Ru2CoNi (space group P-6m2), (11-20) surface, 5.2 Å film by HSE -> net moment 1.72 μB per atom
WC-type molybdenum phosphide by vdW-DF-cx -> density of states within about 0.4 eV of the Fermi level 0.409 states/eV per atom
Fe$_{11}$Ni$_{2}$Co$_{2}$Pt (space group #47), distant dopant pair by PET-OMat-S (machine-learned potential) -> interaction energy of the pair (negative for attraction) 0.021 eV
YB$_{2}$C$_{2}$ (1 0 1) (space group #140), 10.6 Å thick film by HSE (remark: doubtful: it includes the strain energy of another functional's geometry) -> surface energy 1.80 J/m²
Mg$_{6}$NiO$_{8}$ (space group #225) by r²SCAN -> energy of formation -2.60 eV per atom
Ga2Al3As5 (space group Cm), (010) surface, 6.0 Å film by vdW-DF3-opt2 -> ionization potential 5.42 eV
Cu$_{11}$Sb$_{3}$ (space group #6), neutral vacant copper site (Va$_\text{Cu}$) (site 2 of 11), 28-atom supercell by DFT-LDA -> density of states within about 0.4 eV of the Fermi level 0.270 states/eV per atom
CaRuCoSi$_{2}$ (1 0 0) (space group #119), 12.0 Å thick film by BLYP (remark: doubtful: it includes the strain energy of another functional's geometry) -> surface energy 1.37 J/m²
Co$_{2}$PtNi$_{9}$ (space group #164) by HSE -> energy of formation -0.24 eV per atom
GaAl3P2As2 (space group P3m1), neutral Al vacancy (next to 1 As and 3 P), 32-atom cell by DFT-LDA (remark: doubtful: the moment doesn't fit the electron count, so bands are partly filled on this k-mesh) -> net spin moment of the cell 0.644 μB, largest spin moment on one atom 0.162 μB
InTaO$_{3}$ (1 1 0) (space group #12), 12.5 Å thick film by r²SCAN -> electron affinity 3.66 eV
Ba$_{2}$CuN$_{2}$ (1 0 0) (space group #139), 4.0 Å thick film by HSE12s (remark: doubtful: it includes the strain energy of another functional's geometry) -> surface energy 0.52 J/m²
MnSbS2Cl (space group Pnma), (010) surface, 7.5 Å film by r²SCAN (remark: not the ground state) -> net moment 1.00 μB per atom
Si$_{2}$CGe (space group #12) by r²SCAN (remark: doubtful: it includes the strain energy of another functional's geometry) -> energy of formation 0.41 eV per atom
BeAg2GeSe4 (space group I-4), Cl substituting for Se, 1 in 16 by GGA-PBEsol -> net spin moment of the cell 0.998 μB, largest spin moment on one atom 0.180 μB
CdZn$_{6}$O$_{7}$ (space group #44), aluminum atom occupying a zinc lattice site (Al$_\text{Zn}$) (site 3 of 3), substituted fraction x = 1/12 by MACE-MPA-0 (machine-learned potential) -> substitution energy -3.27 eV